Computed values

DFT (PBE) gives KNaNi2F6 in Fm-3m a computed least direct gap of 1.56 eV.